Simulation summary

We ran PBEsol on Na₂CaSnSTe₃ [Cm, No. 8] (+1% (100) biaxial strain) (remark: doubtful) and found that its mean electronic relative permittivity is 5.225 and its long-wavelength refractive index (mean over directions) is 2.286. When GaO [Imm2, No. 44] is calculated with BLYP, the mean electronic relative permittivity is 4.373 and the long-wavelength refractive index (mean over directions) is 2.091. When Sr₂BaCaMg₂P₂As₂ [Cm, No. 8] is calculated with r2SCAN, the mean electronic relative permittivity is 7.423 and the long-wavelength refractive index (mean over directions) is 2.724. We ran r2SCAN+D3(BJ) on Sr₂HfO₄ [Pbam, No. 55] and found that its mean electronic relative permittivity is 3.721 and its long-wavelength refractive index (mean over directions) is 1.929. When Ga₂Te₂S [Cc, No. 9] is calculated with r2SCAN, the mean electronic relative permittivity is 6.695 and the long-wavelength refractive index (mean over directions) is 2.587. We ran PBEsol on KRb₃Ge₂As₄ [Cm, No. 8] (remark: doubtful) and found that its mean electronic relative permittivity is 7.027 and its long-wavelength refractive index (mean over directions) is 2.651. We ran PBEsol on RbHSe [P-1] and found that its mean electronic relative permittivity is 3.203 and its long-wavelength refractive index (mean over directions) is 1.790. We ran EV93 on Sc₂GaAl₂N₅ [R3m, No. 160] and found that its mean electronic relative permittivity is 8.039 and its long-wavelength refractive index (mean over directions) is 2.835. When InGa₂AlO₆ [R3̄, No. 148] (-0.75% (0001) biaxial strain) is calculated with HLE16, the mean electronic relative permittivity is 3.347, the long-wavelength refractive index (mean over directions) is 1.829 and the birefringence (extraordinary less ordinary index) is -0.136. We ran PBEsol on BaHN [I4mm, No. 107] and found that its mean electronic relative permittivity is 5.124, its long-wavelength refractive index (mean over directions) is 2.264 and its birefringence (extraordinary less ordinary index) is -0.112. We ran PBEsol on LiSr₂CuSb₂ [P6̄m2, No. 187] (remark: doubtful) and found that its mean electronic relative permittivity is 13.88, its mean lattice thermal conductivity at 300 K is 2.955 W/(m K), its lattice thermal conductivity across the c axis at 300 K is 3.321 W/(m K), its lattice thermal conductivity along the c axis at 300 K is 2.221 W/(m K), its mean lattice thermal conductivity at 300 K with a single isotope of each element is 2.989 W/(m K) and its long-wavelength refractive index (mean over directions) is 3.725. We ran PBEsol on CdZnS₂ [R3m, No. 160] (remark: doubtful) and found that its mean electronic relative permittivity is 6.310 and its long-wavelength refractive index (mean over directions) is 2.512. When Rb4K2Au4BrCl [Imm2] is calculated with r2SCAN, the mean electronic relative permittivity is 4.412 and the long-wavelength refractive index (mean over directions) is 2.100. When Sc₂SnSe₄ [C2/m, No. 12] is calculated with r2SCAN (remark: doubtful), the mean electronic relative permittivity is 9.976 and the long-wavelength refractive index (mean over directions) is 3.159. We ran LDA on NaLi₃Cl₃Br [Pm3̄m, No. 221] and found that its mean electronic relative permittivity is 3.025, its long-wavelength refractive index (mean over directions) is 1.739 and its birefringence (extraordinary less ordinary index) is 0.000. When Cs3Bi3SeS5 [Cm] is calculated with r2SCAN+D4, the mean electronic relative permittivity is 7.122 and the long-wavelength refractive index (mean over directions) is 2.669.